Crystal, Symmetry, System, Method, Remark, Result
amorphous SiO2 with 4.1 OH per 100 Å² of surface, -, "reaction BuNH2 → C4H10N* + H* (by N-H scission, opening one of the surface's Si-O bonds; BuNH2 = butylamine), 1.45 nm² cell", rev-vdW-DF2//r2SCAN+rVV10, not checked against measurements; one patch of a glass that a learned potential made; the slab has a lower form, energy of the adsorbed products relative to the separated reactants -0.41 eV
amorphous InGaZnO4, -, "Ga atom (bonded to 5 O; 3.78 Å from the defect) at an O vacancy (charge +2; the missing O was bonded to 2 In and 1 Zn; nearest metals Zn at 2.1 Å, In at 2.2 Å, In at 2.4 Å, Ga at 3.1 Å and Ga at 3.4 Å)", HSE06 on r2SCAN geometries, such values missed their lab check; a learned potential made the glass, ⁷¹Ga quadrupole coupling constant (C_Q) 22.0 MHz
bare W(110), -, "reaction [C4H9N]H* + Hf(NMe2)4 → [C4H9N]Hf(NMe2)3* + HNMe2 (Hf(NMe2)4 = tetrakis(dimethylamido)hafnium) at a full inhibitor layer of butylamine (bound by BuNH2 → C4H10N* + ½ H2; 6.1 per nm²), less one molecule per cell,, 1.48 nm² cell, gas at 10 Pa", transition-state theory on rev-vdW-DF2//r2SCAN+rVV10, "not checked against measurements; from a constrained structure, not a true saddle; with estimated vibrations", log10(k/s⁻¹) from the adsorbed state at 250 °C -61.4
single gas-phase pair of neutral Rh and Hg atoms, -, "lowest electronic state found, head-on collision, by centre-of-mass energy", scalar-relativistic r2SCAN, not checked against measurements, closest-approach distance at 1000 eV 0.746 Å; closest-approach distance at 3000 eV 0.548 Å
a-In-Ga-O (cation ratio In:Ga = 1:1), -, "Ga atom (bonded to 4 O at 1.80 to 1.92 Å), defect-free, quenched sample 1", r²SCAN, such values missed their lab check; a learned potential made the glass, ⁷¹Ga quadrupole coupling constant (C_Q) -22.2 MHz; asymmetry η_Q of the quadrupole coupling tensor 0.35
bare α-Al2O3(0001), -, "surface Al atom (bonded to 3 O, and to P of the adsorbate; 0.3 Å above the adsorbate-free surface's top heavy atom) beside intact adsorbed PH3, coverage 0.73 per nm²", r2SCAN+rVV10, -, length of the Al–O bond 1.71 Å; Al–P bond length to the adsorbate 2.47 Å
"substrate-free HfO2 film 5 cation layers thick, cut parallel to the (111) plane of the cubic Fm-3m crystal", -, "at -3% biaxial strain, bare, held to its symmetry", one-shot HSE06 on r2SCAN+rVV10 orbitals and geometries, not checked against measurements, energy of the bulk counterpart under the same strain above the strain-free bulk P21/c phase 304.4 meV per cation
gas-phase dissociative ionization e⁻ + AsH(OMe) → AsH⁺ + OCH3 + 2 e⁻, -, -, PBE0-D3(BJ)//ωB97X-D3(BJ), not checked against measurements, thermochemical threshold at 0 K 12.30 eV
shorted MIM structure with rhodium-terminated RhAl(001) plates and a (001)-oriented P4mm BaTiO3 insulator, -, "17 cation planes thick, ending in BaO, CsCl-type RhAl strained to fit the film, abrupt single-domain model, planes counted from the interface that the polarization points away from", r2SCAN+rVV10, not checked against measurements; the electrode is strained by up to 5.7%, LDOS at E_F (cation plane 13) 4.1e-06 per eV per cation; LDOS at E_F (cation plane 14) 0.0013 per eV per cation; LDOS at E_F (cation plane 15) 0.00036 per eV per cation; LDOS at E_F (cation plane 16) 0.021 per eV per cation; LDOS at E_F (cation plane 17) 0.042 per eV per cation
amorphous SiO2 with an orthorhombic Hf0.5Zr0.5O2(100) overlayer, -, "O vacancy (charge 0; 3.3 Å into the amorphous SiO2 from the interface; nearest its centre are Si at 1.3 Å, Si at 1.4 Å and O at 2.3 Å) in a stack", PBEsol on HSE06 geometries, atoms' shifts narrowly missed their lab check; one small model of the interface; the alloy is an ordered stand-in, defect-induced initial-state O 1s binding-energy shift averaged over 2 atoms 2.6 Å from the defect center 0.00 eV; defect-induced initial-state O 1s binding-energy shift averaged over 2 atoms 3.5 Å from the defect center 0.01 eV; defect-induced initial-state Si 2p core-level shift for one atom 3.5 Å from the defect center 0.05 eV; defect-induced initial-state Si 2p core-level shift for one atom 3.6 Å from the defect center 0.00 eV; defect-induced initial-state O 1s core-level shift for one atom 3.6 Å from the defect center 0.02 eV; defect-induced initial-state O 1s core-level shift for one atom 3.7 Å from the defect center -0.04 eV
clean Cu(111) surface, -, "tricarbonyl(trimethylenemethane)ruthenium adsorbed on a full inhibitor layer of diethyl sulfide (bound by Et2S → C4H9S* + ½ H2; 2.7 per nm²), 1.48 nm² cell", rev-vdW-DF2//r2SCAN+rVV10, not checked against measurements, "adsorption energy of the intact molecule, negative when bound -0.32 eV"
one H atom captured in an O vacancy in a-InGaZnO_x (In:Ga:Zn = 1:1:2), -, mean over 3 sites with 1 Ga + 2 Zn around the site, HSE06, "a learned potential made the glass; not checked against measurements; the RPA puts such levels lower in energy; some of its traps are shallow in r2SCAN, and may ionise in a larger cell", "(1+/1-) CTL below the CBM -0.85 eV; CTL (+1/-1) depth from the CBM, including any downhill hop at each charge -1.03 eV"
Zn12Sc, "I4/mmm, no. 139", r2SCAN structure, r2SCAN + Boltzmann transport with a constant relaxation time, this method missed its lab check on Hall coefficients for a constant mean free path; the mean Hall coefficient's sign depends on the scattering that is assumed, "ordinary low-field Hall coefficient R_H for B ∥ a at 295 K (negative for electrons) -2.69 ×10⁻¹⁰ m³/C; 295 K low-field ordinary Hall coefficient (B along c, electrons negative, holes positive) 0.812 ×10⁻¹⁰ m³/C; ordinary Hall coefficient R_0 in the weak-field limit at 295 K, averaged over directions (negative for electron-like carriers) -1.52 ×10⁻¹⁰ m³/C"
coordination of the C6H4N3⁻ anion to [Au(H2O)2]⁺ in water to yield neutral [Au(C6H4N3)(H2O)] and release one H2O, -, "ligand, in any protonation state: benzotriazole", PBE0-D3(BJ)/SMD//B3LYP-D4 with 12 explicit outer waters, the same calculation in ωB97M-V/SMD missed its lab check; the method's mean absolute error on like measurements is 2.2 log units, base-10 logarithm of the binding constant K at 25 °C 14.1
a free-standing (-111) film of 5 cation layers cut from monoclinic (P21/c) Hf0.5Zr0.5O2, -, "Hf and Zr in alternate planes, with 4 × (O replaced by 2 F) on each face per 44 Å² cell", r2SCAN+rVV10, not checked against measurements, interlayer spacing between cation layers 1 and 2 (numbered from the surface with the higher vacuum level) 3.273 Å; interlayer spacing between cation layers 2 and 3 (numbered from the surface with the higher vacuum level) 3.150 Å; interlayer spacing between cation layers 3 and 4 (numbered from the surface with the higher vacuum level) 3.149 Å; interlayer spacing between cation layers 4 and 5 (numbered from the surface with the higher vacuum level) 3.319 Å
GaAs (F-43m) with 6.25% of the As atoms replaced by S (1.4×10²¹ cm⁻³), -, "periodic array of neutral dopants, at the undoped r2SCAN lattice", r²SCAN, not checked against measurements, Δ(E_F − E_CBM) on switching on spin-orbit coupling for the pristine host in the rigid-band approximation (RBA) at the same n-type carrier density -0.001 eV